clean Ir(111) surface, band of the C-C stretch of CH bonded to two C and Ru (the higher in wavenumber of 2 such; 2 modes per cell) at the reacting site after the step RuCp2 → Ru(C5H5)* + C5H5*, 1.0 nm² cell by PBEsol (remark: such values missed their lab check in r2SCAN+rVV10; the product may have lower forms) -> harmonic wavenumber (intensity-weighted mean) 1355 cm-1
AlSc (Pm-3m), vacancy-mediated migration of Li, on Sc's site, paired with a vacancy of Sc, rich limits set by the pure elements or spontaneous vacancies, ignoring other compounds by r²SCAN (remark: this method missed its lab check; the whole cell distorts, so it may depend on the cell's size; an upper bound; diffusion in real samples may be far faster) -> activation energy of diffusion with equilibrium vacancies (Sc-rich) 2.98 eV, activation energy of diffusion with equilibrium vacancies (Al-rich) 1.99 eV
3C-SiC (F-43m), Zn on Si's site, 3C polytype, charge 0, spin 1, about C3v symmetry, nucleus: Si with 4 C at 1.87 to 1.90 Å, 1.87 Å from the atom with the most spin, mean of 6 alike by HSE06 (remark: the isotropic part lacks core polarization) -> isotropic ²⁹Si hyperfine coupling a 9.72 MHz, axial ²⁹Si hyperfine coupling b (A∥ = a + 2b) -0.76 MHz
bare tetragonal SrTiO3(001), SrO-ended, ordered monolayer of the amine C18H39N (R-NH2 → RNH2*, R = octadecyl), 4.95 molecules per nm², 3 per cell by rev-vdW-DF2 (remark: this kind of calculation missed its lab check; such tilts were far too large) -> mean tilt of the tails from the surface normal 32.7 degrees
H-terminated InN(000-1), reaction GaH(g) + H* → GaH2* (insertion in a surface bond) at a surface N atom, H on three top atoms in four, 1.30 nm² cell by HSE06-D3(BJ)//r²SCAN+rVV10 (remark: not checked against measurements) -> activation barrier (from the adsorbed state) 1.43 eV, transition-state energy (relative to the separated reactants) -0.29 eV, reverse barrier 1.23 eV
reaction H2* → 2 H* on Al-terminated Al3Ti(110) precovered with 21.4 H per nm², 1.4 nm² cell by harmonic transition-state theory on rev-vdW-DF2 (remark: this method missed its lab check on clean surfaces' barriers; the surface itself rearranges; the barrier may be too high, as the path starts above the reactants' lowest state; the layer rearranges into a higher form than its reference, and a lower one may exist; DFT didn't follow the whole path) -> log10 of the backward rate constant in s⁻¹ (300 °C, per site at unit coverages) 2.9
added oxygen atom in amorphous Mo36Si18N46, mean over cells, at the highest saddle of the easiest endless path by r²SCAN (remark: a learned potential made the glass) -> distance from O to the nearest host atom 1.76 Å, coordination number of O 4
rutile GeO2 (P42/mnm) containing 2.2×10²¹ cm⁻³ substitutional Cl on O sites (3.12% site fraction), periodic array of neutral dopants, at the undoped r2SCAN lattice, no spin-orbit coupling by TASK on r²SCAN geometries (remark: the same calculation in HSE06 missed its lab check) -> calculated change in the band gap (undoped host with as many electrons in jellium) -0.020 eV, rise of the absorption edge (undoped host with as many electrons in jellium) 1.791 eV, optical effective mass (undoped host with as many electrons in jellium) 0.559 m_e, unscreened plasma energy (undoped host with as many electrons in jellium) 2.35 eV
beta-Si3N4 (P63/m), Mg on Si's site next to Si on N's site, on the N site with 3 Si neighbours at a mean 1.74 Å, net spin 1 μB at charge -2 and 0 μB at charge -3 by HSE06 + one-dimensional multiphonon theory (remark: the pair isn't bound at some charges; the repulsion is overstated; depends on where the coupling is taken; such values missed their lab check badly, and real capture can be far faster) -> direct multiphonon capture cross-section at 300 K (electron capture at charge -2) 3.1e-19 cm², direct multiphonon capture cross-section at 150 K (electron capture at charge -2) 8.2e-21 cm², direct multiphonon capture cross-section at 450 K (electron capture at charge -2) 1.8e-18 cm², direct multiphonon capture coefficient at 300 K (electron capture at charge -2) 4.3e-12 cm³/s, activation energy of the capture cross-section near 300 K (electron capture at charge -2) 0.12 eV
bare β-Ga2O3(010), ordered monolayer of the alcohol C12H26O (R-OH → RO* + H*, R = dodecyl, H* on a surface anion), 4.37 molecules per nm², 3 per cell by r²SCAN+rVV10 on rev-vdW-DF2 geometries (remark: not checked against measurements; the uncoated surface has a lower, rebuilt form) -> reaction energy per molecule (from the uncoated surface and the gas, negative if favourable) -2.90 eV
Al3InAs4 (P-43m), Ca replacing In, an ordered alloy by r²SCAN -> unpaired electrons (charge 0) 1, unpaired electrons (charge -1) 0.0
hydroxylated (0001) slab of hexagonal La2O3 (OH coverage: 10.0 nm⁻²), reacted SiH2Cl2 (split into SiH2 (on O) and 2 × Cl (on La)), coverage 0.83 per nm² by r²SCAN on r²SCAN+rVV10 geometries (remark: one of several forms of this termination; the surface is metastable, as it has a lower form; other products may be lower) -> shift of the vacuum level by the adsorbate (relative to the adsorbate-free surface) 1.29 eV
AlN, Ti replacing Al paired with Y replacing Al, charge -1, spin 1, about Cs symmetry, nucleus: Ti with 5 N at 2.04 to 2.69 Å, part of the defect and with the most spin by r²SCAN on HSE06 geometries -> net spin on the atom (in its Voronoi cell) 1.450 electrons
amorphous In-Ga mixed oxide with a molar In-to-Ga ratio of 2:1, O atom (bonded to 2 In and 2 Ga; to 2 In and 1 Ga without the defect; 3.68 Å from the defect) at interstitial H (charge -1; as H on metal; nearest metals In at 1.8 Å, In at 2.0 Å, Ga at 2.4 Å, Ga at 3.3 Å and Ga at 3.6 Å) by r²SCAN (remark: not checked against measurements; a learned potential made the glass; usually not the lowest form at this charge; without the cell's charged background, about 0.2 eV higher per unit of positive charge; with the core hole its sign may differ) -> initial-state O 1s binding-energy shift (relative to its element's mean in the defect-free film) 0.84 eV, initial-state O 1s binding-energy shift (relative to the same atom without the defect) 0.78 eV
the reaction Rh(MeCp)* + O* → Rh(cyclo[C(CH2)CHCHCHCH])* + OH* on Rh(100) by optB88-vdW//rev-vdW-DF2 (remark: the same calculation in rev-vdW-DF2 missed its lab check; a ligand is bound by another atom than usual; an adsorbate's ring lies on the surface, and has nearly left its metal; the barrier may be far too high, as the path may not begin at the reactant's lowest pose) -> activation barrier from the separately adsorbed reactants 1.07 eV
amorphous In-Ga-Zn-O (In:Ga:Zn = 4:2:3), O atom (neighbours Ga at 1.92 Å (which has 4 O), Zn at 1.94 Å (4 O), Ga at 1.98 Å (5 O), In at 2.63 Å (5 O); 3.35 Å from the defect) at an O vacancy (charge 0; the missing O was bonded to 2 In and 1 Ga; nearest metals Ga at 1.4 Å, In at 1.8 Å, In at 2.3 Å, Zn at 2.7 Å and Zn at 3.4 Å) by r²SCAN with half a core hole (remark: such values missed their lab check; a learned potential made the glass) -> shift of the onset of the O K-edge absorption (relative to the same atom without the defect) -0.34 eV, shift of the centroid of the O K-edge absorption (relative to the same atom without the defect) 0.16 eV